cesium hexachlororhenate (Cs2ReCl6) [No. 225] was studied in RPBE, where its calculated widest gap near the Fermi level equals 1.299 eV and its calculated gap between filled and empty levels equals 1.299 eV.
Measurements on Mg0.5Zn0.5O (alloy) find a band gap of 4.5 eV (film, metastable solid solution). Within B3LYP, N substituting for O (site 1 of 8) in MgZnO2 [Cm] (1 in 16) (remark: doubtful) is found to have a calculated widest gap near the Fermi level of 2.330 eV.
Within DFT-PBE, lithium nitride hydride (Li4NH) [No. 15] is found to have a calculated widest gap near the Fermi level of 2.038 eV and a calculated gap between filled and empty levels of 2.038 eV.
Within DFT-HSE06, Al2AsSb [No. 156] is found to have a calculated widest gap near the Fermi level of 1.025 eV and a calculated gap between filled and empty levels of 1.025 eV.
W3S4Se2 [No. 8] was studied in r2SCAN0, where its calculated widest gap near the Fermi level equals 2.313 eV and its calculated gap between filled and empty levels equals 2.313 eV.
Within DFT-PBE, the P_In× defect in InGaAl2P4 [No. 156] (32 atoms per supercell) is found to have a calculated widest gap near the Fermi level of 0.410 eV and a calculated gap between filled and empty levels of 0.000 eV.
Within DFT (LDA), the Si_N defect in a sheet of boron nitride (BN) (1 in every 16 substituted) is found to have a calculated widest gap near the Fermi level of 2.606 eV and a calculated gap between filled and empty levels of 0.655 eV.
The V_In× defect in KInTe2 [No. 140] (32 atoms per supercell) was studied in DFT-r2SCAN, where its calculated widest gap near the Fermi level equals 1.476 eV and its calculated gap between filled and empty levels equals 0.000 eV.